Calculated properties

Task: estimate the HSE06 ΔSCF on r2SCAN+rVV10 geometries result for a C atom (in a molecule with no bond to the surface; bonded to 2 H, O and C; C-O 1.43 Å, C-C 1.51 Å; one of 2 alike) of intact adsorbed (3-aminopropyl)triethoxysilane on a-SiO₂ with OH coverage of 4.1 nm⁻² (coverage 0.69 × 10¹⁴ cm⁻²) (remark: not checked against measurements; one small patch, and a learned potential made the glass; the surface is metastable, as it has a lower form).
Answer: core-level C 1s binding-energy shift (relative to C bonded to 2 H, O and C in gaseous APTES) 0.66 eV